First-principles data

- In6AlP5Sb2 (space group #160): r²SCAN a-axis lattice constant 4.255 Å, cell length c 73.60 Å
- HfTiNi2Cu2In2 (space group P-4m2), Sn substituting for In (site 1 of 2), 1 in 8: r²SCAN+SOC (remark: doubtful: it includes the strain energy of another functional's geometry) substitutional energy -0.16 eV
- V3PdN (space group #166), O atom occupying a N lattice site (O_N), 1-in-7 replacement: r²SCAN substitutional energy -1.05 eV
- YPt2Cu (space group P4/mmm), neutral H interstitial, 32-atom cell, from the pure elements: r²SCAN (remark: doubtful) ΔE_f 0.57 eV